Calculated properties

Calculations on Y2NF2Br (P-6m2) (at 1.5 GPa) with LDA yield a relative volume change of -1.535 %. Calculations on Na2Ba2H3F3 (P-4m2) (at 6 GPa) with GGA-PBEsol yield a relative volume change of -10.17 %. With GGA-PBEsol, we obtain for ordered Au3Ga0.5Al0.5F6 (R-3m) (pressure: 20 GPa) a relative volume change of -14.72 %. With GGA-PBE, we obtain for BaAl2PbO6 (R32) (pressure: 6 GPa) a relative volume change of -3.782 %. With r²SCAN, we obtain for KTaS3 (R3m) (pressure: 2 GPa) a relative volume change of -3.210 %. Calculations on WReTe4 (P-6m2) (pressure: 3 GPa) with rev-vdW-DF2 yield a relative volume change of -6.924 %. Calculations on Cu2GaAl2 (P3m1) (pressure: 2 GPa) with GGA-PBEsol yield a relative volume change of -1.828 %. With LDA, we obtain for CdAuSb (P4/nmm) (pressure: 3 GPa) a relative volume change of -3.626 %. With GGA-PBEsol, we obtain for NiZnSn2 (P-3m1) (pressure: 2.5 GPa) a relative volume change of -2.639 %. With r²SCAN, we obtain for BaSrNb2O6 (P4/mmm) (at 20 GPa) a relative volume change of -8.454 %. Calculations on GeBiSbTe4 (R-3m) (pressure: 2 GPa) with r2SCAN+rVV10 yield a relative volume change of -4.916 %. Calculations on ordered Cd0.75Zn0.25Se0.25Te0.75 (R3m) (pressure: 0.5 GPa) with r²SCAN yield a relative volume change of -1.065 %. With rev-vdW-DF2, we obtain for ordered Ge0.2Si0.8C (R3m) (pressure: 1 GPa) a relative volume change of -1.150 %. Calculations on TaNb2V2N5 (R3m) (pressure: 6 GPa) with GGA-PBE yield a relative volume change of -1.853 %. Calculations on hexagonal Co2Ge (pressure: 20 GPa) with r²SCAN yield a relative volume change of -7.120 %. Calculations on PbRuP2 (R3m) (pressure: 2 GPa) with GGA-PBEsol yield a relative volume change of -2.336 %. With GGA-PBEsol, we obtain for La2MnHfO6 (P4/mmm) (pressure: 3 GPa) a relative volume change of -1.642 %. With GGA-PBE, we obtain for CdInAlO4 (R3m) (pressure: 5 GPa) a relative volume change of -3.154 %. Calculations on TiTaCN (R3m) (pressure: 4 GPa) with LDA yield a relative volume change of -1.212 %. Calculations on Pb2BiVO6 (P4/mmm) (pressure: 6 GPa) with GGA-PBEsol (remark: not the ground state) yield a relative volume change of -4.389 %. Calculations on Pb2HfTiO6 (P4/mmm) (at 10 GPa) with GGA-PBEsol yield a relative volume change of -4.777 %. With GGA-PBE, we obtain for ordered InGa0.5Al0.5O3 (R3) (pressure: 5 GPa) a relative volume change of -2.921 %. With GGA-PBE, we obtain for Cd3B2Pb3C2 (P-6m2) (pressure: 12 GPa) a relative volume change of -12.54 %. Calculations on WPI (P-6m2) (pressure: 2 GPa) with PBE+D3(BJ) yield a relative volume change of -2.268 %. With GGA-PBEsol, we obtain for AlBN2 (P3m1) (pressure: 8 GPa) a relative volume change of -2.968 %. With PBE+D3(BJ), we obtain for AlB5N6 (P-6m2) (pressure: 0.5 GPa) a relative volume change of -1.584 %. Calculations on Mg3SSeTe (P3m1) (pressure: 1 GPa) with GGA-PBE yield a relative volume change of -2.204 %. Calculations on Sc3Si2N3O4 (I-4m2) (pressure: 10 GPa) with r²SCAN yield a relative volume change of -3.611 %. Calculations on CuAgCl2 (P-4m2) (pressure: 4 GPa) with GGA-PBEsol yield a relative volume change of -8.733 %. Calculations on ordered CuIn0.5Ga0.5O2 (P-3m1) (pressure: 9 GPa) with GGA-PBEsol yield a relative volume change of -5.739 %. With GGA-PBEsol, we obtain for HfSnO4 (R-3m) (pressure: 5 GPa) a relative volume change of -2.008 %. With LDA, we obtain for LaScO3 (R-3c) (pressure: 4 GPa) a relative volume change of -2.151 %.